First-principles data

Ir (iridium) (space group Fm-3m), complex of substitutional Si_Ir with off-centre O_Ir, 108-site supercell, pair separation 2.97 Å, lattice-site separation 2.72 Å, 1 common host neighbor, O coordinated by 3 Ir
functional: r²SCAN
closest O-Ir contact: 2.00 angstrom
offset Δr(O) from the lattice site: 1.10 angstrom